DFT results

| compound | symmetry | case | theory | remark | result |
|---|---|---|---|---|---|
| Co$_{2}$Ni$_{2}$Si$_{6}$TaV | Pm | 2/2 superlattice | r²SCAN | doubtful: the gap is so narrow that the bands may be crossed or inverted | calculated energy band gap 0.1 eV |
| Pd2AgAl | P4/mmm | - | HSE | - | formation energy -0.7 eV atom⁻¹ |
| AuCuInZr$_{3}$ | Pmma | 2/2 superlattice | r²SCAN | - | crystallographic density D$_{x}$ 9.183 g cm⁻³; average nearest-neighbor distance ⟨d$_{NN}$⟩ 2.901 angstrom; a-axis lattice constant 4.388 angstrom; cell length b 12.15 angstrom; unit-cell parameter c 8.802 angstrom; average distance between Au and its 12 nearest neighbours 3.004 angstrom |
| Ag$_{2}$AsBaSb | I4mm | 1/1 superlattice | SCAN | - | electronic density of states near the Fermi level (within about 0.4 eV) 0.358 states/eV per atom |
| ZrSeHI | - | sheet | HSEsol | doubtful | ionization potential 5.0 eV |
| AgCu2InBi2 | P-4m2 | - | PET-OMat-S (machine-learned potential) | - | elastic tensor component C$_{44}$ 16.11 GPa; max. Γ phonon freq. (computed cell) 138.2 1/cm; isotropic Poisson ratio (VRH) 0.365; longitudinal wave speed c$_{L}$ in a polycrystal 2.975 km/s; polycrystalline transverse sound velocity 1.372 km/s; θ$_{D}$^el 162.0 K |
| Al$_{2}$CoNi$_{3}$ | Cm | - | r²SCAN | - | electronic density of states near the Fermi level (within about 0.4 eV) 0.679 states/eV per atom; spin polarization near the Fermi level -33.27 %; maximum local spin moment 1.562 μ_B |
| SmBiO2Br2 | P4mm | 1 + 1 superlattice | LDA (VWN) | - | total magnetic moment per atom 0.8 Bohr magnetons per atom |
| Au$_{3}$Mg$_{2}$Pd$_{3}$ | Pmm2 | 1/1 superlattice | GGA-PBEsol | - | electronic density of states near the Fermi level (within about 0.4 eV) 0.365 states/eV per atom |
| Fe$_{2}$LaScW$_{2}$ | Pmna | 2/2 superlattice | r²SCAN | doubtful: it relaxed to a cell whose proportions differ from the given one's by over 8% | electronic density of states near the Fermi level (within about 0.4 eV) 1.036 states/eV per atom; spin polarization near the Fermi level -0.93 %; maximum local spin moment 2.582 μ_B |
| V3Ni | Pm-3n | - | MS-B86bl | - | electronic density of states near the Fermi level (within about 0.4 eV) 1.296 states/eV per atom |
| At$_{2}$Pb | - | two-dimensional (2D) nanosheet, two monolayers in the same orientation, astatine above lead | rVV10 | - | EA 4.2 eV |
| Ni3C | R-3c | - | GGA-PBEsol | - | volume 9 A^3/atom |
| Al$_{2}$GaHfTiW | Cm | 1/1 superlattice | HSE | - | volume 17 A^3/atom |
| ordered Hf$_{0.5}$Ti$_{0.5}$Ir | Pmmm | 3/3 superlattice | SevenNet-l3i5 (machine-learned potential) | - | volume 16 A^3/atom |
| TaTi | P4/mmm | 3/3 superlattice | r²SCAN | - | volume 18 A^3/atom |
| Zn2SeS | P4/nmm | 4 + 4 superlattice | HSE | - | volume 18 A^3/atom |
| InK$_{2}$O$_{4}$Sc | P$\bar{6}$m2 | 2/2 superlattice | GGA-PBEsol | - | direction-averaged hole mass m$_{h}$ (harmonic mean) 1.237 m_e; median photon energy hν for optical transitions 8.044 eV |
| CoRhSiTi | Cmme | 1/1 superlattice | GGA-PBEsol | - | volume 12 A^3/atom |
| HfZrIn6 | I4mm | 1 + 1 superlattice | PET-OMat-S (machine-learned potential) | - | θ$_{D}$^el 225.5 K |
| MoRh$_{2}$Ta | P4/mmm | 2/2 superlattice | r²SCAN | - | formation energy -0.3 eV atom⁻¹ |
| Br$_{4}$MnRb$_{2}$ | I4/mmm | - | LDA | not the ground state | formation energy -1.7 eV atom⁻¹ |
| BaSrCuO3 | Pmmn | 2 + 2 superlattice | MACE-MPA-0 (machine-learned potential) | - | formation energy -2.1 eV atom⁻¹ |
| Be8CoIrAl2 | P-4m2 | 1 + 1 superlattice | HSE | - | calculated energy band gap 0.9 eV |